DFT results

Hf2TiCrN4 [Pmm2] by r2SCAN meta-GGA (remark: doubtful: it includes the strain energy of another functional's geometry) → E_form -1.67 eV/atom
CdFeC₂O₆ [R3̄], ferromagnetic configuration by r2SCAN meta-GGA → E_form -1.47 eV/atom